Calculated properties

Within HSE06 on r2SCAN geometries, an O atom (bonded to 1 In and 3 Ga; 3.84 Å from the defect) at an O vacancy (charge +2; the missing O was bonded to 4 In; nearest metals In at 2.1 Å, In at 2.2 Å, In at 2.2 Å, In at 2.2 Å and Ga at 3.4 Å) in amorphous In-Ga oxide (In:Ga = 1:1) (remark: such values missed their lab check; a learned potential made the glass) is found to have an oxygen-17 quadrupolar coupling C_Q of -2.48 MHz.

Aluminum-site beryllium in sapphire (Al2O3) (total magnetization (μB): 1 for q = 0, 0 for q = -1) was studied in r2SCAN meta-GGA (remark: from an extrapolated curve; such values missed their lab check), where its structural relaxation energy of the q = 0 state from the atomic positions of the q = -1 state equals 0.81 eV and its Huang–Rhys factor in charge state 0, starting from the geometry of charge state -1 equals 12.

Within RPBE, a near-interfacial As-centered dangling bond (back-bond atoms: 2 Ga) in Al2O3-covered, As-terminated GaAs(001) (0.7 Å into the GaAs from interface 1, the upper As-terminated (001) face of GaAs against Al2O3, total charge 0, reaction: among the atoms of As-H + HF, a step that breaks As-H and F-H and forms As-As and H-H) (remark: one path at one site in one model; a more direct path may be much lower; the start was held apart, and is no minimum; a doubtful saddle; no saddle lies above both ends; not checked against measurements) is found to have an activation barrier in the forward direction of 0.00 eV.

The etch step H2O2(g) → H2O (near the surface, with no covalent bond to it) + O (on the site's neighbour Si and a further Ge), with the surface's Si-Ge parted (the first reaction of H2O2 near the Si-Si back bond of (*Ge)(*GeH)(*Si)SiH) on (2×1) Si0.5Ge0.5(100) with one hydrogen atom chemisorbed on each atom of the surface dimers (near the site: one Si that starts bonded to Si at 2.36, Si at 2.36, Si at 2.39 and Ge at 2.41 Å, 1.22 nm² cell) was studied in transition-state theory on RPBE//r2SCAN+rVV10 (remark: r2SCAN+rVV10 missed its lab check on barriers; another bond may react more easily; one random arrangement of the alloy), where its log10 of the forward rate per vacant site (s⁻¹) from the gas at a reactant partial pressure of 1 Torr and 25 °C equals -13.4, its log10 of the forward rate per vacant site (s⁻¹) from the gas at a reactant partial pressure of 1 Torr and 250 °C equals -6.4 and its log10 of the forward rate per vacant site (s⁻¹) from the gas at a reactant partial pressure of 1 Torr and 600 °C equals -2.5.

The recoil ejection of HfF2 from the surface of fluorinated monoclinic HfO2(-111), with 18.3 F per nm², then modified (O replaced by 2 F: 2.3 per nm²) (outward normal recoil of the entire HfF2 group, E = 10.04 eV (5 Hf-F bonds to the substrate, Hf depth 1.52 Å from the topmost atom), 1.31 nm² lateral cell, 0 K, 1 trajectory, ejected fragment = kicked atoms + ligands carried along − any that split off) was studied in r2SCAN molecular dynamics (remark: may be off, as the trajectory didn't conserve energy well), where its F_restore on the departing fragment, t = 231.67 fs equals -2.43 eV/Å, its F_restore on the departing fragment, t = 292.24 fs equals 0.62 eV/Å and its F_restore on the departing fragment, t = 370.09 fs equals -2.23 eV/Å.

a single Zn atom adsorbed at an A-type, square-microfaceted step of Re(0001) was studied in transition-state theory on PBEsol with r2SCAN+rVV10's prefactor (remark: the same calculation in r2SCAN+rVV10 missed its lab check on barriers; only a scale, as the barrier is under 3 kT), where its intralayer hop rate per path on the terrace, 250 °C equals 1.7e+11 s⁻¹ and its intralayer hop rate per path on the terrace, 400 °C equals 2.9e+11 s⁻¹.

the Si-site vacancy in the interface region of Al2O3 on a 4H-SiC(0001) substrate (in 4H-SiC at a depth of 4.0 Å from its C-face (000-1) interface with Al2O3 (no. 2), 4 C in the site's first shell) was studied in r2SCAN meta-GGA (remark: one site in one model; a metastable level in HSE06; the defect moves or rebonds away from this site; the same calculation in HSE06 missed its lab check), where its +2/+1 trap level above the valence band edge of 4H-SiC equals 0.75 eV.

Hafnium-site cobalt in HfZrO4 [No. 7] (polar orthorhombic phase, Hf and Zr in alternate (001) planes, charge -2, spin 3/2, about C1 symmetry, nucleus: O with 1 Hf at 2.09 Å, 2 Zr at 2.11 to 2.19 Å and 1 Co at 2.26 Å, 2.26 Å from the atom with the most spin) was studied in DD-PBE0 on HSE06 geometries (remark: the sign means little, as η is near 1), where its ¹⁷O quadrupolar coupling constant C_Q equals 0.95 MHz.

Within DFT (PBEsol), tin in an interstitial position in cubic BN [No. 216] (lowest-energy state along the hop path) (remark: a rival form or path lies close; not checked against measurements) is found to have a charge-state +2 relaxation volume, Fermi level pinned to the valence band edge of 26.6 Å^3 and a relaxation volume for q = +2, E_F at the CBM of 27.5 Å^3.

Within r2SCAN meta-GGA, an O atom (bonded to 4 In; 3.71 Å from the defect) at interstitial H (charge +1; as a hydroxyl; nearest metals In at 2.3 Å, Ga at 2.4 Å, Ga at 2.7 Å, In at 3.0 Å and In at 3.2 Å) in amorphous In-Ga-O with In:Ga = 2:1 (remark: such values missed their lab check; a learned potential made the glass) is found to have an oxygen-17 quadrupolar coupling C_Q of -3.07 MHz and a η (EFG) of 0.64.

The etch step (*Ge)2(*GeH)GeF + F2(g) → (*Ge)(*GeH)GeF2 + *GeF (F2 breaking the Ge-Ge back bond) on Ge(100)-2×1 with the dangling bond of every dimer atom saturated by one H (1.28 nm² supercell) was studied in rev-vdW-DF2//r2SCAN+rVV10 (remark: not checked against measurements), where its energy of the product state with respect to the non-interacting reactants equals -5.66 eV.

Within r2SCAN meta-GGA, a Zn atom (bonded to 4 O; 3.35 Å from the defect) at interstitial H (charge +1; as a hydroxyl; nearest metals Ga at 2.5 Å, In at 2.6 Å, Zn at 2.7 Å, In at 2.8 Å and Ga at 2.8 Å) in In-Ga-Zn oxide (amorphous, 2:3:1 metal atomic ratio) (remark: such values missed their lab check; a learned potential made the glass; the sign means little, as η is near 1) is found to have an electric quadrupole interaction constant C_Q(⁶⁷Zn) of -11.4 MHz and a η (EFG) of 0.97.

wz-ZnO:Na,B with 4.17% Na and 4.17% B as percentages of all cation sites (σ = 0, Zn44Na2B2O48 SQS (one configuration), homogeneous P reversal, wurtzite → h-BN-like → inverted wurtzite) was studied in r2SCAN meta-GGA (remark: the same calculation in r2SCAN+rVV10 missed its lab check; real films switch at far lower fields), where its ideal coercive field from the steepest point of the switching energy profile, forward equals 23.0 MV/cm and its homogeneous-switching coercive field from the path's steepest slope, backward equals 22.4 MV/cm.

Within LC-ωPBE, an O₂Si-back-bonded Si dangling bond near the SiO2/Si(111) interface (1.4 Å into the amorphous SiO2 from interface 1, total charge 0, reaction: Si• + NH3 → Si-NH2 + H) (remark: one path at one site in one model; the bonds that change differ from those named; the released atom ends up bonded, not free; only one step of a longer route, starting from an intermediate; not checked against measurements) is found to have an apparent activation energy relative to the separated neutral dangling bond and gas-phase NH3 of -0.13 eV.

One impact of a neutral 25 eV Ar atom on initially adsorbate-free p(2×2) asymmetric-dimer Si(100) slab with F added at an areal density of 8.5 nm⁻² (θ = 0°, impact point 0.1 Å from the uppermost Si atom, impact parameter 0.78 Å to an F at +1.4 Å and 0.10 Å to an Si at 0 Å relative to the top, T_s = 0 K) was studied in r2SCAN+rVV10 on r2SCAN geometries (remark: not checked against measurements; one trajectory, not a mean), where its ΔE from the pre-impact slab and free projectile to the relaxed slab and everything that left it, at rest equals 3.55 eV.

A complex of aluminum-site germanium and nitrogen-site oxygen in AlN (charge +1, spin 1/2, about Cs symmetry, nucleus: Al with 1 O at 1.83 Å and 3 N at 1.86 to 1.89 Å, 3.29 Å from the atom with the most spin, mean of 2 alike) was studied in PBEsol on HSE06 geometries (remark: this charge is never the stable one), where its e²qQ/h of ²⁷Al equals 7.30 MHz and its ∫(ρ↑ − ρ↓) dV over the atom's Voronoi cell equals 0.007 electrons.

A Ga atom (bonded to 4 O; 2.23 Å from the defect) at interstitial H (charge +1; as a hydroxyl; nearest metals Ga at 2.2 Å, Ga at 2.4 Å, Ga at 2.6 Å, Ga at 3.1 Å and Zn at 3.3 Å) in amorphous Ga-Zn-O with Ga:Zn = 2:1 was studied in r2SCAN meta-GGA (remark: not checked against measurements; a learned potential made the glass; without the cell's charged background, about 0.2 eV higher per unit of positive charge; with the core hole its sign may differ), where its initial-state Ga 1s core-level shift (CLS) from the mean Ga binding energy in the defect-free film equals 0.04 eV and its ΔE_B(Ga 1s, initial state) with respect to the same site in the defect-free cell equals 0.24 eV.

Within RPBE, diffusion of the interstitial N along the coincidence interface of Si-terminated NiSi2(111) with Ti-terminated TiN(111) (matched at 7:12 surface cells, rotated by 10.9°, TiN strained by -2.8% and -2.8%) (remark: the same calculation in r2SCAN missed its lab check; an idealized interface) is found to have a ΔE_m ([-101]) of 1.29 eV, a ΔE_m ([1-21]) of 1.29 eV, a lowest-direction migration energy relative to bulk of 0.96 eV and a migration barrier in the easiest direction minus the bulk's, plus the segregation energy of -1.10 eV.

Within rev-vdW-DF2, an ordered monolayer of the carboxylic acid C7HF5O2 (R-COOH → RCOO* + ½ H2, R = pentafluorophenyl) on pristine (111) facet of Au (coverage 2.75 molecules nm⁻², 1 per surface cell) (remark: this kind of calculation missed its lab check; without the herringbone reconstruction) is found to have a height of the monolayer's topmost atom above that of the uncoated surface, excluding hydrogen atoms of 6.2 Å.

an Pt atom dissolved interstitially in amorphous InGaZnO4 (charge: +2, configurational average over supercells) was studied in r2SCAN meta-GGA (remark: a learned potential made the glass), where its QTAIM charge of Pt at the start of migration equals 0.81 e, its initial-state total magnetic moment for migration equals 0.0 μB, its d_NN(Pt) in the initial state of migration equals 2.01 Å and its distortion energy of the amorphous matrix in the initial state of migration equals 2.80 eV.

Within RPBE//rev-vdW-DF2, the reaction Ir(C2H4)2(Cp)* + O* → Ir(cyclo[CCHCHCHCH])(C2H4)2* + OH* on Ir(211) (remark: this method puts whole depositions too far uphill; an adsorbate's ring lies on the surface, and has nearly left its metal) is found to have a reaction energy with each species adsorbed separately of -0.40 eV.

The reaction Cu* + Cl* + CH3COOH(g) → Cu(CH3COO)* + HCl(g) at a top Cu atom (originally bonded to 4 Cl) on CuCl2(001) facet (surface unit cell of 1.67 nm²) was studied in r2SCAN+rVV10 (remark: not checked against measurements; a lower magnetic state may exist), where its reaction energy of the ligand's uptake equals 0.50 eV.

Within r2SCAN meta-GGA, a Ge dangling bond (backed by two Si and one Ge) near the interface of SiO2 on relaxed Si0.5Ge0.5(001) (0.5 Å into the Si0.5Ge0.5 from interface 2, total charge 0, reaction: Ge-H + HF → Ge-F + H2) (remark: one path at one site in one model; the products have a lower arrangement; not checked against measurements) is found to have an E_FS relative to isolated neutral passivated site + HF(g) of 0.39 eV.

Within HSE06 at r2SCAN's lattice, a complex of yttrium-site aluminum and yttrium-site aluminum in cubic Y2O3 (charge state 0, C1 symmetry) (remark: the structure may be metastable in r2SCAN) is found to have an average distance to 4 neighbouring O atoms from the defect Al whose closest O is nearer of 1.852 Å and an average Al–O bond length (2 bonds) for the defect Al atom farther from its nearest O of 1.854 Å.

Si on As's site next to Si on As's site in zinc-blende GaAs [F-43m] (charge -1, spin 1/2, about C2v symmetry, nucleus: As with 4 Ga at 2.45 to 2.46 Å, 4.01 Å from the atom with the most spin, mean of 2 alike) was studied in HSE06 hybrid DFT (remark: probably depends on the cell's size; rough, as it's sensitive to the k-mesh; the isotropic part lacks core polarization; in a test radical the isotropic part was over 25% off the all-electron value), where its ⁷⁵As hyperfine principal component A_1 (ordered by increasing magnitude) equals 2.51 MHz, its ⁷⁵As A-tensor principal value (second largest in magnitude) equals -15.7 MHz and its ⁷⁵As hyperfine principal component A_zz (largest in magnitude) equals -18.7 MHz.

Within DFT (PBEsol), antisite disorder in Nb3Al [Pm-3n] (long-range order parameter 0.00, where 1 is ordered and 0 random) is found to have a density of 7.23 g cm⁻³ and a volume dilatation referred to a perfect lattice of as many sites (uncertain by no less than 0.5 percentage points) of 1.9 %.

Within r2SCAN meta-GGA, an interstitial metal atom, Pt, in a-SiN:H with hydrogen concentration of 20 at.% (in the +3 charge state, mean over the most stable site of each cell) (remark: this method missed its lab check; the glass is a bond-switching model; charge or spin leaves the guest in some cells; the guest binds to a flaw of the glass in some cells) is found to have a nearest-neighbor distance of Pt of 1.71 Å.

an extra Ir atom in H-free amorphous silicon oxycarbide with 9% C (ensemble mean over amorphous models, lowest-energy site in each) was studied in PBEsol on r2SCAN geometries (remark: not checked against measurements; the glass is a bond-switching model), where its charge-state transition level (3+/2+) referenced to the VBM equals 0.02 eV and its charge-state transition level (2+/+) referenced to the VBM equals 0.13 eV.

Within rev-vdW-DF2, the band of the torsion of CH3 bonded to three Ru (mixed with the rock of CH3 bonded to three Ru; one mode per cell) at the reacting site after the step InMe3 → InMe2* + Me* on pristine Ru(0001) slab (1.0 nm² supercell) (remark: such values missed their lab check in r2SCAN+rVV10; the product may have lower forms) is found to have a ν̃_harm of 457 cm-1.

the first TS of the aqueous Si(GeH3)3-OH + HF reaction (Si-O bond breaking, cluster model of SiGe) (3 further explicit waters, etchant at 1 mol/L, associative path; at this point: Si-F forms and 2 H transfers) was studied in B3LYP-D4/C-PCM, where its Si–O_LG distance (LG: leaving group) equals 1.711 Å, its magnitude of the unstable-mode frequency equals 266 cm-1, its d(Si–F) of the forming bond equals 1.921 Å and its angle between the forming bond and the leaving-group bond equals 85 deg.

Within PBEsol on HSE06 geometries, N on O's site next to S on O's site in beta-Ga2O3 [C2/m] (charge 0, spin 1/2, on the O site with 3 Ga at a mean 1.91 Å and the O site with 3 Ga at a mean 1.87 Å, about C1 symmetry, nucleus: Ga with 1 N at 1.94 Å and 5 O at 1.95 to 2.14 Å, 1.94 Å from the atom with the most spin) (remark: this charge is never the stable one) is found to have a ⁶⁹Ga quadrupole coupling constant of -27.4 MHz and a ∫(ρ↑ − ρ↓) dV over the atom's Voronoi cell of -0.003 electrons.

A free-standing 1.95 nm diameter [100] nanowire of cubic Mo [No. 229] (60 atoms per unit cell, T = 300 K, transport along the wire axis) was studied in PBEsol on rescaled r2SCAN geometries (remark: not checked against measurements), where its G_ball equals 32.1 G₀, its G_ballistic/A equals 0.847 ×10¹⁵ S/m², its ratio of ballistic conductance per cross-sectional area to that of the bulk equals 0.646 and its conductivity relative to bulk at the same constant relaxation time equals 0.376.